Calculated properties

clean Cu(100), Zn atom (in C2H5Zn; bonded to C, and to 4 Cu of the surface) of the adsorbed product of the step ZnEt2 → ZnEt* + Et*, adsorption density 0.99 nm⁻² by r2SCAN on r2SCAN+rVV10 geometries (remark: the product may have lower forms) -> net Bader charge of the zinc atom in the ground state 0.44 e, final-state partial charge on Zn from Bader analysis, including the charge of the core hole 0.72 e, Bader electron gain ΔN of the adsorbate in response to core ionization (overestimates the transferred charge) 0.78
wurtzite ZnO(10-10) fluorinated to 11.9 F/nm², surface Zn atom (bonded to 2 O and F, and to 2 Cl of the adsorbate; 1.5 Å below the adsorbate-free surface's top heavy atom) beside reacted ZrCl4 (split into Cl3F2Zr (with F2 from the slab, on O and Zn) and Cl (on Zn)), adsorption density 0.75 nm⁻² by r2SCAN on r2SCAN+rVV10 geometries (remark: the surface is metastable, as it has a lower form; other products may be lower) -> net Bader charge of the zinc atom in the ground state 1.30 e, final-state partial charge on Zn from Bader analysis, including the charge of the core hole 1.86 e
iridium monosilicide (Pnma, #62), vacancy-mediated migration of zinc, at a Si lattice site with a paired Si vacancy, cell axes ordered b < a < c by DFT (r2SCAN) -> QTAIM charge of Zn in the ground-state configuration 0.50 e, Zn magnetic moment in the lowest-energy configuration 0 μB, ΔV_rel (ground state) -2.1 Å^3, closest Zn-Ir contact in the lowest-energy structure 2.54 Å, closest Zn-Si contact in the lowest-energy structure 2.62 Å
zirconium disilicide (Cmcm, #63), Zn(Si) center, most favorable crystallographically distinct site by DFT (r2SCAN) -> partial charge on zinc from Bader analysis -0.57 e, Zn site moment, m(Zn) 0 μB, Ω_rel 1.4 Å^3, minimum Zn-Si distance 2.38 Å, minimum Zn-Zr distance 2.75 Å
zinc-blende ZnSe (F-43m), Sn on Zn's site, charge 0, atom: Zn with 4 Se at 2.44 to 2.46 Å, 4.1 Å from the defect by DFT (r2SCAN) -> net Bader charge on Zn in the ground state 0.80 e, change in Zn Bader charge relative to the perfect crystal 0.00 e
α-alumina (R-3c, #167), Y(Al)–Zn(Al), charge -1, atom: Zn with 6 O at 1.91 to 2.24 Å, part of the defect by DFT (r2SCAN) -> net Bader charge on Zn in the ground state 1.34 e
interstitial Zn in amorphous La2O3, q = 0, ensemble mean over amorphous models, lowest-energy site in each by DFT (r2SCAN) (remark: a learned potential made the glass; charge or spin leaves the guest in some cells) -> atoms-in-molecules (AIM) charge on Zn 0.47 e, total spin moment of the cell 0.0 μB
wurtzite gallium nitride (P63mc, #186), Zn(Ga)–F(i), charge 0, atom: Zn with 3 N at 1.93 to 1.99 Å, 1 F at 1.94 Å and 1 Ga at 2.73 Å, part of the defect by DFT (r2SCAN) -> net Bader charge on Zn in the ground state 1.12 e